First-principles data

When tetragonal Fe6GaSi in No. 123 is calculated with r²SCAN, the cell volume per atom is 11.8 Å³ per atom. We ran r²SCAN+U on Co3B7O13I in R3c and found that its elastic stiffness constant C11 is 298 GPa, its elastic stiffness constant C12 is 83.6 GPa, its elastic stiffness constant C13 is 89.7 GPa, its elastic stiffness constant C33 is 273 GPa, its elastic stiffness constant C44 is 95.0 GPa and its elastic stiffness constant C14 is -11.2 GPa. When Fr3HI2 in P-3m1 is calculated with r²SCAN+rVV10 shifted to the HSE06 gap, the direct absorption edge (α = 1 μm⁻¹) is 3.93 eV, the calculated offset of the absorption onset above the band gap is 0.29 eV, the direct absorption edge (α = 10 μm⁻¹) is 4.34 eV, the absorption coefficient at 589 nm from direct transitions is 0.00 per μm and the theoretical maximum power conversion efficiency of a 0.5 μm thick solar cell from direct absorption is 0.1 %. When monoclinic Ag2MnBr5 in No. 8 is calculated with r²SCAN+U+rVV10, the net spin moment is 0.00 μB/atom. We ran r²SCAN+rVV10 on monoclinic C2H5AgN2O5 in No. 14 and found that its average atomic basin volume of silver from Bader analysis is 18.9 Å3, its average atomic basin volume of carbon from Bader analysis is 5.9 Å3, its average atomic basin volume of oxygen from Bader analysis is 14.0 Å3, its average atomic basin volume of nitrogen from Bader analysis is 8.8 Å3 and its average atomic basin volume of hydrogen from Bader analysis is 3.4 Å3. We ran r²SCAN on cubic SrCaIr4 in No. 216 and found that its Ir atomic magnetic moment μ(Ir) is 0.25 μB. We ran r²SCAN+U on rhombohedral BaCo(PO4)2 in No. 148 and found that its 5p orbital population per Ba atom (occupied states) is 6.0, its normalized first moment of the occupied Ba 5p projected density of states about the VBM is -10.14 eV, its 3d orbital population per Co atom (occupied states) is 6.9, its normalized first moment of the occupied Co 3d projected density of states about the VBM is -3.66 eV, its 3p orbital population per P atom (occupied states) is 1.0 and its normalized first moment of the occupied P 3p projected density of states about the VBM is -4.91 eV. When monoclinic CsNa2Te2 in No. 11 is calculated with r²SCAN+rVV10, the imaginary part of the interband dielectric function at 0.5 eV is 0.06, the imaginary part of the interband dielectric function at 0.75 eV is 0.08, the imaginary part of the interband dielectric function at 1 eV is 0.08, the imaginary part of the interband dielectric function at 1.25 eV is 0.09, the imaginary part of the interband dielectric function at 1.5 eV is 0.09 and the imaginary part of the interband dielectric function at 2 eV is 0.20. When tetragonal Sr2TiRh4As3 in No. 115 is calculated with r²SCAN, the imaginary part of the interband dielectric function at 0.5 eV is 53, the imaginary part of the interband dielectric function at 0.75 eV is 26, the imaginary part of the interband dielectric function at 1 eV is 24, the imaginary part of the interband dielectric function at 1.25 eV is 20, the imaginary part of the interband dielectric function at 1.5 eV is 15 and the imaginary part of the interband dielectric function at 2 eV is 16. We ran r²SCAN on trigonal Sc9In3O2 in No. 164 and found that its scandium 3d density of states at the Fermi energy per eV per scandium atom is 0.81, its indium 5s density of states at the Fermi energy per eV per indium atom is 0.002, its indium 5p density of states at the Fermi energy per eV per indium atom is 0.045 and its oxygen 2p density of states at the Fermi energy per eV per oxygen atom is 0.037. When tetragonal MgGaAlO4 in No. 91 is calculated with HSE06, the calculated E_gap is 5.87 eV. When tetragonal Ra3Hf2O7 in No. 139 is calculated with r²SCAN, the hole effective mass m_h* in the (001) plane is 3.0 mₑ and the hole effective mass along the c axis is 1.1 mₑ. When orthorhombic Ti7Sn3O20 in No. 65 is calculated with r²SCAN shifted to the HSE06 gap, the direct absorption edge (α = 1 μm⁻¹) is 4.02 eV, the calculated offset of the absorption onset above the band gap is 0.72 eV, the direct absorption edge (α = 10 μm⁻¹) is 4.44 eV, the absorption coefficient at 589 nm from direct transitions is 0.00 per μm and the theoretical maximum power conversion efficiency of a 0.5 μm thick solar cell from direct absorption is 0.2 %. When trigonal SrCrNpO6 in No. 163 is calculated with r²SCAN, the electron effective mass m* is 6.80 mₑ. We ran r²SCAN on monoclinic ScZn11Ga in No. 12 and found that its imaginary part of the interband dielectric function at 3 eV is 24 and its imaginary part of the interband dielectric function at 5 eV is 3.9. We ran r²SCAN on monoclinic Co2Rh2IrPt2 in No. 12 and found that its elastic shear modulus is 106 GPa, its E is 278 GPa, its Poisson's ratio ν is 0.31, its crystal density is 15.7 g cm⁻³, its bulk modulus −V(∂P/∂V) is 247 GPa and its universal elastic anisotropy index is 0.92.